DFT results

[DFT (r2SCAN)] orthorhombic Ge₂Sn₄SiC (Amm2, orthorhombic): mean bond length at the Sn site for 2-fold coordination = 2.521 Å